Computed values

Q: What does r2SCAN on r2SCAN+rVV10 geometries give for a free-standing (112) film of 8 cation layers cut from tetragonal (P42/nmc) ZrO2 (indexed on a 3.6 × 3.6 × 5.2 Å cell, with 2 × (O replaced by 2 F) on each face per 37 Å² cell) (remark: not checked against measurements; the bare film is only metastable; it may have no barrier to the lower form; only metastable)?
A: The E(products) − E(reactants) per O replaced by 2 F when the clean slab reacts with HF and liberates H2O is -2.669 eV.